Compound	System	Functional	Remark	log10 of the gas-surface reaction rate per available site (s⁻¹) at a reactant partial pressure of 1 Torr and 100 °C	log10 of the gas-surface reaction rate per available site (s⁻¹) at a reactant partial pressure of 1 Torr and 200 °C	log10 of the gas-surface reaction rate per available site (s⁻¹) at a reactant partial pressure of 1 Torr and 300 °C	log10 of the gas-surface reaction rate per available site (s⁻¹) at a reactant partial pressure of 1 Torr and 400 °C
α-cristobalite SiO<sub>2</sub>(101) with a single-silanol density of 4.9 nm⁻²	reaction O-BCl2* + H2 → O-BHCl* + HCl (co-reactant's ligand exchange; following O-H* + BCl3 → O-BCl2* + HCl; the grafted B is bonded to one O of the surface), slab area 1.63 nm² per cell	transition-state theory on HSE06-D3(BJ)//r2SCAN+rVV10	r2SCAN+rVV10 missed its lab check on barriers	-17.0	-12.6	-9.8	-7.7